Formula & Space group & System & Functional & Remark & Result \\
\hline
polar orthorhombic (Pca21) ZrO2 with Ce on 12.5% of the cation sites, with the dopants filling adjacent cation planes in turn, normal to the polar phase's a axis & - & stress-free, Zr28Ce4O64 cell & DFT (r2SCAN) & not checked against measurements & direction-averaged optical permittivity 5.29 \\
HF2⁻ attack on a SiF3-N(CH3)2 cluster representing SiCN with Si–N bond rupture in aqueous medium & - & 1 M etchant, 3 more waters treated explicitly, associative channel & PBE0-D3(BJ)/SMD//B3LYP-D4 & this method missed its lab check; ωB97M-V's Si-N barriers are far below those from measured etch rates & effective activation Gibbs energy at 25 °C (maximum rise above the lowest preceding minimum, reactants included) 56.1 kJ/mol; log10 of the Eyring rate constant per bond (s⁻¹) at 25 °C and 1 M etchant 3.0 \\
bare Ni(111) surface & - & ordered monolayer of the carboxylic acid C7HF5O2 (R-COOH → RCOO* + ½ H2, R = pentafluorophenyl), coverage 3.21 molecules nm⁻², 2 per surface cell & optB88-vdW on rev-vdW-DF2 geometries & not checked against measurements; uncertain by about 0.2 μB & m_spin(coated FM slab) − m_spin(uncoated FM slab) 0.1 μB per molecule \\
HfO2 (polar orthorhombic, No. 29) doped with Si and Ti on 3.12% and 3.12% of the cation sites respectively & - & zero stress, single Hf30SiTiO64 SQS cell, homogeneous polarization switching with polar and spacer layers interchanged & DFT (LDA) & the same calculation in r2SCAN+rVV10 missed its lab check; real films switch at far lower fields & intrinsic coercive field from the maximum slope of the switching path, forward 16.1 MV/cm; intrinsic coercive field from the maximum slope of the switching path, backward 15.3 MV/cm \\
hexagonal La2O3 & P-3m1 & Cr incorporated on the La sublattice, q = -1, S = 2, approximate C1 symmetry & PBEsol on HSE06 geometries & - & N↑ − N↓ summed over all Cr atoms 3.60 electrons; N↑ − N↓ summed over all La atoms 0.11 electrons; N↑ − N↓ summed over all O atoms 0.30 electrons \\
amorphous In-Ga mixed oxide with a molar In-to-Ga ratio of 1:5 & - & O atom (neighbours Ga at 1.89 Å (which has 3 O), Ga at 1.90 Å (4 O), Ga at 1.92 Å (4 O); 2.17 Å from the defect) at an O vacancy holding one H (charge 0; as H on metal; the missing O was bonded to 1 In and 2 Ga; nearest metals Ga at 1.7 Å, In at 1.9 Å, Ga at 2.3 Å, Ga at 3.3 Å and In at 3.4 Å) & HSE06 on r²SCAN geometries & not checked against measurements; a learned potential made the glass; this form is never the stable one in HSE06 & isotropic component of the ¹⁷O hyperfine tensor -87.0 MHz; principal ¹⁷O hyperfine coupling constant of smallest magnitude -78.0 MHz; principal ¹⁷O HFCC (middle in magnitude) -78.0 MHz; ¹⁷O hyperfine tensor eigenvalue of greatest magnitude -107 MHz \\
gas-phase oxidative addition NbCp(CO)3 + HI → NbHCpI(CO)3 & - & - & ωB97X-D3(BJ) & - & ΔS_rxn at 298 K and 1 bar -154.6 J/(mol K); zero-point energy difference (products minus reactants) 9.0 kJ/mol \\
the reaction CCCC(CF)O* → CCCC(C)O* + F* on Al/Cu-terminated η2-CuAl(001) (axes b < c < a) & - & - & harmonic transition-state theory on optB88-vdW//rev-vdW-DF2 & the same calculation in rev-vdW-DF2 missed its lab check on barriers; the surface itself rearranges & log10 k_fwd (s⁻¹) at 200 °C 8.9; log10 k_fwd (s⁻¹) at 300 °C 9.7; log10 k_fwd (s⁻¹) at 400 °C 10.3; common logarithm of the rate constant of the back reaction in s⁻¹ per site, at 300 °C and unit coverages -9.6 \\